Simulation summary

## BeAg2SnTe2Se2 (space group C2)
MACE-MPA-0 (machine-learned potential) results
G_Hill: 14.23 GPa
Young's modulus (Voigt–Reuss–Hill average): 38.42 GPa
highest phonon frequency at q = 0 for the cell used in the calculation: 440.3 cm^-1
alloy formation enthalpy from the I-4 parent compounds BeAg2SnSe4 and BeAg2SnTe4: 14.59 meV per atom
ν (Hill average): 0.350
polycrystalline longitudinal sound velocity: 3.304 km/s

## Au3Al (space group P63/mmc)
r²SCAN results
volume: 16.8 A^3/atom

## MgZn4O5 (space group I-4m2)
PBEsol results
remark: doubtful
static relative permittivity: 9.2

## CaNiSn3 (space group I4mm)
r²SCAN results
ρλ figure of merit for c-axis transport: 22.82 10⁻¹⁶ Ω m²

## VTa3 (space group P4/mmm)
PBEsol results
resistivity ρ at 300 K: 17.6 uOhm cm

## KLiSe (space group P-6m2)
PET-MAD-S 1.6+D3(BJ) (machine-learned potential) results
lowest zone-center optical phonon frequency (negative if imaginary): 115.3 cm^-1
mean phonon thermal conductivity κph at a temperature of 300 K: 3.871 W m⁻¹ K⁻¹
phonon thermal conductivity κph in the plane normal to c at 300 K: 4.704 W m⁻¹ K⁻¹
lattice contribution to the c-axis thermal conductivity at 300 K: 2.205 W m⁻¹ K⁻¹
isotropic average of the lattice thermal conductivity tensor at 300 K in the absence of isotopic disorder: 4.100 W m⁻¹ K⁻¹

## Cu2PbCl6 (space group R3)
HSE06+D3(BJ) results
remark: without LO-TO splitting
ω_max(Γ): 287 cm^-1

## MgTi2C (space group R3m)
r²SCAN results
volume: 15.5 A^3/atom

## Sr2CdSi (space group Amm2)
HSE06 results
bulk modulus B: 32 GPa

## Mg3ZnIn2 (space group P4/mmm)
PET-OMat-S (machine-learned potential) results
remark: doubtful: it relaxed to a cell whose proportions differ from the given one's by over 8%
formation energy from the elements: -0.09 eV atom⁻¹

## Pb2CdSn3S6 (space group C2/m)
PBEsol results
lowest zone-center optical phonon frequency (negative if imaginary): 15.81 cm^-1

## AsO2 (space group P21)
HSE06+D3(BJ) results
calculated energy gap: 3.97 eV

## Pd3FeAg2 (space group P4/mmm)
EAM (force field) results
remark: doubtful: it relaxed to a cell whose proportions differ from the given one's by over 8%
lowest zone-center optical phonon frequency (negative if imaginary): 59.97 cm^-1

## AlBN2 (space group Cm), under an applied pressure of 3 GPa
r2SCAN+rVV10 results
volume: 8.8 A^3/atom

## Cs2Sn2Cl5I (space group Amm2)
HSE06 results
formation energy from the elements: -1.44 eV atom⁻¹

## Li2SiSe3 (space group Cc), on the lattice of Li2SiS3
r²SCAN results
remark: without LO-TO splitting
ω_max(Γ): 514 cm^-1

## K2TiF4Cl2 (space group C2/m)
PBEsol results
Debye temperature (elastic): 238.8 K

## Si3C (space group R3m)
LDA results
electronic density of states near the Fermi level (within about 0.2 eV): 0.220 states/eV per atom
Fermi-surface average of vF: 8.090 10⁵ m/s

## SrZn2F6 (space group C2/m), -2.4% (001) biaxial strain
r²SCAN results
calculated energy gap: 5.22 eV

## YTiPt4Al2 (space group P-6m2), constrained to the YScPt4Al2 lattice
v2-sregTM results
electronic density of states near the Fermi level (within about 0.2 eV): 0.650 states/eV per atom

## Mg5Se3Te2 (space group R3m)
HSE06 results
calculated energy gap: 2.54 eV

## YCo2SiAs (space group I4mm), on the lattice of YCo2SiP
rev-vdW-DF2 results
electronic density of states near the Fermi level (within about 0.2 eV): 0.732 states/eV per atom
spin polarization near the Fermi level: 18.25 %
maximum site-projected spin moment: 0.231 μ_B

## CaGeO3 perovskite (space group Pnma), +0.5% uniaxial strain along [001]
r2SCAN+D3(BJ) results
calculated minimum direct energy gap: 3.022 eV

## Ag2HfWO6 (space group R-3)
PET-OMAD-S (machine-learned potential) results
lowest zone-center optical phonon frequency (negative if imaginary): 61.11 cm^-1